Simulation summary

the reaction MoHCl4* → MoCl4* + H* on Mo(110) | harmonic transition-state theory on RPBE//rev-vdW-DF2 (remark: the saddle is mainly another motion than the bond's breaking) | log10 of the forward rate coefficient in s⁻¹ at 200 °C: 9.3 | log10 of the forward rate coefficient in s⁻¹ at 300 °C: 9.8 | log10 of the forward rate coefficient in s⁻¹ at 400 °C: 10.2 | lg(k$_{rev}$/s⁻¹) at 300 °C, site-normalised, unit coverages: -0.8
the reaction Ru(CH3C(CH2)CHC(CH2)CH2)(EtCp)* → Ru(EtCp)* + CH3C(CH2)CHC(CH2)CH2* on Ru(10-15) | harmonic transition-state theory on rev-vdW-DF2 (remark: this method missed its lab check on barriers) | log10 of the forward rate coefficient in s⁻¹ at 200 °C: 11.2 | log10 of the forward rate coefficient in s⁻¹ at 300 °C: 11.5 | log10 of the forward rate coefficient in s⁻¹ at 400 °C: 11.7 | lg(k$_{rev}$/s⁻¹) at 300 °C, site-normalised, unit coverages: 1.4